Computed values

Measurements on BePo (F-43m) find a density of 7.3 g/cm³ (sphalerite). According to r²SCAN+rVV10, zinc-blende BePo (F-43m) has a ρ of 7.24 g cm⁻³, an energy relative to competing phases of -105 meV/atom and a cohesive energy of the solid of 3.28 eV per atom.